1. Mg2CdZn2Te5 in I-4m2, Sb substituting for Mg, 1 in 6: r2SCAN+D3(BJ)-ATM net μ_spin per cell 1 μB, largest local magnetic moment (spin contribution) 0.364 μB
2. AgCu2PS4 in Pmn21, Br substituting for S (site 1 of 3), 1 in 16: mBEEF net μ_spin per cell 0.999 μB, largest local magnetic moment (spin contribution) 0.179 μB
3. YRhH6 (yttrium rhodium hydride) in R-3m, no. 166, Er replacing Y, 1 in every 4 substituted: DFT (PBEsol) (remark: doubtful) net μ_spin per cell 2.841 μB, largest local magnetic moment (spin contribution) 2.698 μB
4. ZnAl2GeN4 in I-42m, no. 121, Bi replacing Zn, 1 in every 5 substituted: r2SCAN+D3(BJ) (remark: doubtful) net μ_spin per cell 0.426 μB, largest local magnetic moment (spin contribution) 0.038 μB